Calculated properties

Formula  Space group  Case  Theory  Remark  Distance from the As atom to its nearest neighbour, Zr (charge -3) [Å]
ferroelectric orthorhombic ZrO2  -  interstitial As (As_{i})  DD-RSH-CAM  the guest may have taken a host atom's site; this charge state isn't settled  2.49
ordered Hf0.5Zr0.5O2  P21  interstitial As (As_{i}), ordered phase of the alloy  DFT (r2SCAN)  the guest may have taken a host atom's site  2.46